First-principles data

r²SCAN+rVV10 predicts that a surface O atom (bonded to 3 Hf, and to Zr of the adsorbate; 1.4 Å below the adsorbate-free surface's top heavy atom) beside intact adsorbed ZrCl4 on hydroxylated monoclinic HfO2(-111) surface (2.3 terminal OH/nm², 2.3 bridging OH/nm²) (0.76 nm⁻² coverage) (remark: at best metastable, as a reacted form is lower; a bond of the surface opens) has a d_min(O–Hf) of 2.22 angstrom, a length of the longest oxygen–hafnium bond of 2.24 angstrom and a substrate–adsorbate bond distance d(O–Zr) of 2.23 angstrom.